First-principles data

r²SCAN+U+rVV10 run on MoW2O7 [Cmmm, orthorhombic] finished: net moment = 0.40 μB/atom
r²SCAN+rVV10 run on InZn4P5 [P-1, triclinic] finished: net moment = 0.00 μB/atom
r2SCAN run on FeCsSiO4 [F-43m, cubic] finished: net moment = 0.00 μB/atom
r2SCAN run on Co3Si5 [P-4n2] (remark: the magnetic order is undecided) finished: net moment = 0.06 μB/atom